Pd₅AuAl₆ (P2/m)
functional: rMS-RPBEl
remark: doubtful: it includes the strain energy of another functional's geometry
heat of formation: -0.9 eV per atom

Ta₆WC₇ (C2/m)
functional: DFT (LDA)
remark: doubtful: it includes the strain energy of another functional's geometry
heat of formation: -0.6 eV per atom